{"compound": "hydroxylated wurtzite ZnO(0001), with 5.6 bridging OH per nm²", "system": "surface Zn atom (bonded to 4 O; 1.3 Å below the adsorbate-free surface's top heavy atom) beside the adsorbed product of the step O-H* + GaCl3 → O-GaCl2* + HCl, coverage 0.92 per nm²", "method": "HSE06 ΔSCF on r²SCAN+rVV10 geometries", "remark": "its lab check passed, but had no case like this; the slab has an unscreened polarization field; the slab's own field lowers the top's lines by roughly 0.2 eV against the substrate's; the product may have lower forms", "Zn 2p3/2 CLS relative to the substrate component [eV]": 0.78}